First-principles data

We ran optB88-vdW//rev-vdW-DF2 on the reaction CH3C(O)O* + O* → CH2C(O)O* + OH* on Ru(0001) (remark: the same calculation in rev-vdW-DF2 missed its lab check; the barrier may be too low, as DFT didn't follow the whole path) and found that its activation barrier from the separately adsorbed reactants is 1.89 eV.
When MeNH2 adsorbed on amorphous HfO2 with 6.7 OH per nm² (coverage 0.84 per nm², intact) is calculated with HSE06-D3//r2SCAN+rVV10 (remark: not checked against measurements; one small patch, and a learned potential made the glass), the adsorption energy (negative if bound) is -1.25 eV.
When an inhibitor layer of FC6H4NH2 (bound by FC6H4NH2 → C6H5NF* + ½ H2) on Cu (111), bare (1.48 nm² cell, 0.7 molecules per nm²) is calculated with r2SCAN+rVV10, the fraction of the surface covered by the molecules' van der Waals spheres is 0.26, the diameter of the widest opening is 8.1 Å and the mean height of the molecules' top atoms above the surface is 3.8 Å.
When single Al atom on suspended 1H-MoS₂ monolayer with a 21.8° 5-7 tilt grain boundary having Mo-Mo bonds is calculated with rev-vdW-DF2 on r2SCAN+rVV10 geometries (remark: the same calculation in r2SCAN+rVV10 missed its lab check; the top is a crossing of two electronic states), the energy relative to the free atom (at the transition state for passing through) is -3.18 eV and the energy relative to an adatom on the pristine sheet (at the transition state for passing through) is -1.68 eV.
When cerium-site arsenic (AsCe) in ceria (ceric oxide) (Fm3̄m, #225) is calculated with HSE06 (remark: this charge state isn't settled), the distance from the As atom to its nearest neighbour, O (charge +1) is 1.72 Å, the displacement of the As atom from the lattice site (charge +1) is 0.00 Å, the distance from the As atom to its nearest neighbour, O (charge 0) is 1.72 Å, the displacement of the As atom from the lattice site (charge 0) is 0.00 Å, the distance from the As atom to its nearest neighbour, O (charge -1) is 1.95 Å and the displacement of the As atom from the lattice site (charge -1) is 0.58 Å.
When Al-substituted m-phase Hf₀.₅Zr₀.₅O₂ (P21/c) with an Al cation fraction of 18.8% and a compensating O-vacancy fraction of 4.69% (stress-free, one quasi-random Hf13Zr13Al6O61 cell) is calculated with PBEsol (remark: not checked against measurements), the mean optical permittivity is 4.80.
We ran LAK with a full core hole on r2SCAN geometries on an O atom (neighbours Zn at 1.96 Å (which has 4 O), In at 2.10 Å (6 O), In at 2.11 Å (6 O), Zn at 2.25 Å (5 O)) in amorphous InGaZnO4 (defect-free, quenched sample 8, 1 eV broadening, energy scale calibrated to ZnO's measured peak) (remark: not checked against measurements; a learned potential made the glass) and found that its peak cross-section of the O K-edge absorption (1st of 4 peaks) is 0.98 Mb, its peak cross-section of the O K-edge absorption (2nd of 4 peaks) is 0.68 Mb, its peak cross-section of the O K-edge absorption (3rd of 4 peaks) is 0.62 Mb and its peak cross-section of the O K-edge absorption (4th of 4 peaks) is 0.44 Mb.
We ran CCSD(T)//ωB97X-D3(BJ) on the gas-phase dissociative electron attachment e⁻ + HfF4(NH3) → HfF3(NH3)⁻ + F (remark: not checked against measurements) and found that its thermochemical threshold energy at 0 K is 6.26 eV.
We ran r2SCAN-D4//ωB97X-D3(BJ) on the gas-phase DEA channel SiH₃(CH=CH2) + e⁻ → C₂H₃⁻ + SiH₃ (remark: not checked against measurements) and found that its thermochemical threshold energy at 0 K is 3.29 eV.
We ran RPBE//r2SCAN+rVV10 on the reaction NH3 → NH2* + H* (dissociative adsorption) on bare Al₂O₃(0001) (α phase) (1.37 nm² cell) (remark: r2SCAN+rVV10 missed its lab check on barriers) and found that its activation barrier (from the adsorbed state) is 0.96 eV, its transition-state energy (relative to the separated reactants) is -0.37 eV and its reverse barrier is 0.13 eV.
We ran HSE06 ΔSCF on r2SCAN+rVV10 geometries on a surface O atom (bonded to 2 Si; 1.6 Å below the surface's top heavy atom; one of 5 alike) of α-quartz SiO2(10-10) with 7.6 vicinal silanols per nm² (remark: its lab check passed, but had no case like this) and found that its core-level O 1s binding energy (from the vacuum level, calibrated to one measured line) is 538.38 eV and its core-level O 1s binding-energy shift (relative to the substrate's own line) is 0.30 eV.
When gaseous ScMe2 (name: dimethylscandium) is calculated with ωB97M-V//ωB97X-D3(BJ) (remark: not checked against measurements), the vertical ionization energy is 6.12 eV, the adiabatic ionization energy is 6.00 eV, the vertical electron affinity is 0.68 eV, the adiabatic electron affinity is 0.73 eV and the anion vertical detachment energy is 0.73 eV.
We ran harmonic transition-state theory on optB88-vdW//rev-vdW-DF2 on the conversion of adsorbed CH₂CCCH₂CHC and adsorbed oxygen into adsorbed CH₂CCCHCHC and adsorbed OH on Ir(211) (remark: the same calculation in rev-vdW-DF2 missed its lab check on barriers) and found that its log10 of the forward rate constant in s⁻¹ (200 °C, per site at unit coverages) is 0.3, its log10 of the forward rate constant in s⁻¹ (300 °C, per site at unit coverages) is 2.5, its log10 of the forward rate constant in s⁻¹ (400 °C, per site at unit coverages) is 4.0 and its log10 of the backward rate constant in s⁻¹ (300 °C, per site at unit coverages) is 2.4.
We ran HSE06 + Boltzmann transport with a constant relaxation time on ZrNi₄Zn (F4̄3m, #216) (r2SCAN structure) (remark: the same calculation in r2SCAN missed its lab check on Hall coefficients for a constant mean free path) and found that its ordinary weak-field Hall coefficient at 295 K (negative if electron-like) is 1.55 ×10⁻¹⁰ m³/C.
We ran r2SCAN with spin–orbit coupling on tetragonal pentamolybdenum trisilicide (remark: not checked against measurements) and found that its Fermi surface area summed over both spins is 18.9 Å⁻², its mean Fermi velocity is 3.77 ×10⁵ m/s and its density of states at the Fermi level is 0.488 states/(eV atom).
When antimony-site hydrogen (HSb) in indium monoantimonide (InSb) is calculated with r2SCAN+rVV10 with HSE06 band edges (remark: an unsure finite-size correction; a lower state may be missing; spin-orbit coupling matters here, and is left out; a charge may not be stable; this method missed its lab check), the transition level above valence band (+2/0) is 0.18 eV and the transition level below conduction band (+2/0) is 0.18 eV.
We ran optB88-vdW//PBE0-D3(BJ) on the gas-phase reaction SiCl3OC(CH3)(CHC(CH3)(O)) → CH3C(O)CHCCH2 + SiCl3OH (remark: not checked against measurements) and found that its reaction enthalpy at 298 K is 127.3 kJ/mol.
We ran HSE06 + Boltzmann transport with a constant mean free path on La₂TeI₂ (R3̄m, #166) (r2SCAN structure) (remark: not checked against measurements; without dispersion, so weakly bound layers or chains may lie too far apart) and found that its transverse orbital magnetoresistance Δρ/ρ (averaged over three axes, with field times mean free path at 100 T nm) is 2.5 %, its transverse orbital magnetoresistance Δρ/ρ (averaged over three axes, with field times mean free path at 1000 T nm) is 93 %, its longitudinal orbital magnetoresistance Δρ/ρ (averaged over three axes, with field times mean free path at 100 T nm) is 4.0 % and its longitudinal orbital magnetoresistance Δρ/ρ (averaged over three axes, with field times mean free path at 1000 T nm) is 120 %.
When CO₂ adsorbed on the mixed aluminum/nickel-terminated (110) face of NiAl already covered with 8.5 CO species per square nanometer (0.94 nm² cell) is calculated with r2SCAN+rVV10//rev-vdW-DF2 (remark: the same calculation in rev-vdW-DF2 missed its lab check on clean surfaces), the adsorption energy (negative if bound) is -0.24 eV.
When the reaction Zr(CH3)3* + F* + CH4(g) → Zr(CH3)4* + HF(g) at a top Zr atom (originally bonded to 6 F) on β-ZrF4(100) (1.54 nm² cell) is calculated with ωB97M-V//r2SCAN+rVV10 (remark: not checked against measurements), the reaction energy of the ligand's uptake is 3.13 eV.
We ran rev-vdW-DF2 on SiCl₂F* -> SiCl₂* + F* on PtSi(011) with Si termination, in the b < a < c setting and found that its F-Si distance in the transition state (breaking bond) is 2.27 Å, its magnitude of the transition state's imaginary frequency (rigid slab) is 80 cm-1, its net Bader charge on the adsorbate in the transition state is -0.36 e and its zero-point correction to the forward barrier is -0.04 eV.
We ran PBEsol on r2SCAN+rVV10 geometries on a free-standing (011) film of 8 cation layers cut from polar orthorhombic (Pca21) Hf0.5Zr0.5O2 (polar axis c, Hf and Zr in alternate planes, at +1.5% biaxial strain, with 1 × (OH⁻ added on the positive face and H⁺ added on the negative face) per 39 Å² cell) (remark: not checked against measurements) and found that its surface energy (mean of both faces, relative to the equally strained crystal and free H2O at 0 K) is 1.12 J/m2, its energy relative to the bulk monoclinic (P21/c) phase without strain and free H2O at 0 K is 413.0 meV per cation and its energy of the equally strained crystal that it was cut from relative to the bulk monoclinic (P21/c) phase without strain is 74.2 meV per cation.
We ran ωB97M-V//ωB97X-D3(BJ) on the gas-phase dissociation Mg(allyl)2⁻ (rearranged) → Mg(allyl)⁻ + allyl (remark: not checked against measurements) and found that its dissociation energy at 0 K is 1.40 eV.
When interstitial silver (Agᵢ) in beta-trisilicon tetranitride (P6₃/m, #176) is calculated with r2SCAN with HSE06 band edges (remark: a lower state may be missing; less sure for a partly filled d or f shell; a charge may not be stable; the host's gap may be too narrow), the transition level above valence band (+1/0) is 4.46 eV, the transition level below conduction band (+1/0) is 1.30 eV, the transition level above valence band (0/-1) is 4.66 eV and the transition level below conduction band (0/-1) is 1.11 eV.